Calculations on Ca2MgN2 (P2_1/c) with r²SCAN yield a Ca root mean square displacement (1D RMSD) at 298 K of 0.086 angstrom, a Mg root mean square displacement (1D RMSD) at 298 K of 0.083 angstrom and a N root mean square displacement (1D RMSD) at 298 K of 0.085 angstrom.
Calculations on BaSm2S4 (Pnma) (for T = 300 K) with r2SCAN+rVV10 yield a cubic anharmonic force as a percentage of the harmonic force at classical thermal displacements of 18, a four-phonon share of heat-carrying phonon scattering in per cent of 5 and a coherence contribution to lattice thermal conductivity in percent of 6.
Calculations on PdAs2O6 (P-31m) (for T = 300 K) with r²SCAN yield an upper cut-off frequency enclosing 50% of the integrated spectral thermal conductivity κ(ω) of 88 cm⁻¹ and an upper cut-off frequency enclosing 90% of the integrated spectral thermal conductivity κ(ω) of 242 cm⁻¹.
Calculations on Zn3In2Se6 (R3) with r2SCAN+rVV10 and r2SCAN yield a C15 of -0.6 GPa.
With r2SCAN+U and HSE06, we obtain for VS3O9 (Cc) a maximum polar-mode LO frequency ωLO of 1386 cm⁻¹.
With r²SCAN, we obtain for K2Na(NH2)3 (P4_2/m) (remark: without LO-TO splitting) a highest optical phonon frequency at Γ of 3455 cm⁻¹.
Calculations on Cr4SnS8 (F-43m) with r²SCAN yield a calculated bandgap of 0.34 eV.
With r2SCAN+rVV10, we obtain for MgGa2TeSe3 (P1) (at 300 K) an upper cut-off frequency enclosing 50% of the integrated spectral thermal conductivity κ(ω) of 36 cm⁻¹ and an upper cut-off frequency enclosing 90% of the integrated spectral thermal conductivity κ(ω) of 80 cm⁻¹.